Simulation summary

crystal, symmetry, system, method, remark, result
TiSn₂PtSe₈, P1, "neutral Sn vacancy defect (site 2 of 2), 24-atom cell", rev-vdW-DF2, -, electronic DOS in a window of about ±0.4 eV centered on the Fermi energy 0.293 states/eV per atom
Mo₃ReS₇Te, Pm, "neutral S vacancy defect (site 2 of 7), 24-atom cell", r2SCAN+rVV10, -, electronic DOS in a window of about ±0.4 eV centered on the Fermi energy 0.344 states/eV per atom; electron spin polarization in an energy window around E_F 8.74 %; total spin moment per cell 0.858 μ_B; max. atomic spin moment m_s 0.285 μ_B
mitrofanovite Pt₃Te₄, -, "Pt-site Li (next to 3 Pt and 3 Te), 1 in 12", r2SCAN meta-GGA, -, electronic DOS in a window of about ±0.4 eV centered on the Fermi energy 0.352 states/eV per atom
MgW₄Ir₅, P4/mmm, -, OFR2, -, electronic DOS in a window of about ±0.2 eV centered on the Fermi energy 0.461 states/eV per atom
half-Heusler TiIrAs, -, -, MS1, -, calculated band-gap energy 0.78 eV
Hf₅Ru₄Ni, P4/mmm, -, HSE06 hybrid DFT, -, electronic DOS in a window of about ±0.2 eV centered on the Fermi energy 0.405 states/eV per atom
Zr₃Pt₂AuAl₃, P-62m, "(10-10) surface plane, 5.9 Å film", DFT (PBEsol), -, work function φ 3.71 eV
Mo₃C₂Si, P6₃/mmc, "Mo-site Nb (6-fold site), 1 in 24", HSE06 hybrid DFT, "doubtful: the cells may differ in a second way, such as a distortion that only some of them made, so their differences needn't come from the stated change", substitution energy -2.05 eV